At the r2SCAN+rVV10 level, the band of the O-H stretch of OH bonded to Hf and Si (one mode per cell) at the reacting site after the step La-O-H* + HfCl4 → La-O-HfCl3* + HCl (earlier: LaCp3 binds at O-H and loses Cp as CpH, then H2O replaces the grafted group's Cp with OH, releasing CpH (twice)) on α-cristobalite SiO2(101) with 4.9 single silanols per nm² (1.6 nm² cell) (remark: not checked against measurements; the product may have lower forms) shows an IR intensity per cell with the field normal to the surface of 8.5 km/mol.